Calculated properties

- CdSiF6 (space group Fm-3m), pressurized to 16 GPa: HISS calculated E_gap 9.9 eV
- Rh6CuNiAl4 (space group I4/mmm), (100) biaxial strain, ε∥ = -2.25%, ε⊥ = 0: PBEsol calculated E_gap 0.0 eV
- pyrochlore yttrium hafnate: r2SCAN+D3(BJ) calculated E_gap 3.7 eV
- AgBTe2 (space group Cc), pressurized to 4 GPa: WC calculated E_gap 0.0 eV